Computed values

compound; case; theory; highest occupied level of the slab (after the step, with any gaseous product gone, relative to vacuum) [eV]; lowest unoccupied level of the slab (after the step, with any gaseous product gone, relative to vacuum) [eV]; change in the cell's outward dipole (after the step, with any gaseous product gone, from the surface before the step) [e Å]
α-cristobalite SiO2(101) with 4.9 single silanols per nm²; "reaction O-W(NtBu)2(NMe2)* + H2S → O-W(NtBu)2(SH)* + HNMe2 (co-reactant's ligand exchange; following O-H* + W(NtBu)2(NMe2)2 → O-W(NtBu)2(NMe2)* + HNMe2; the grafted W is bonded to one O of the surface), 1.63 nm² cell"; r²SCAN+rVV10; -6.24; -2.35; -0.08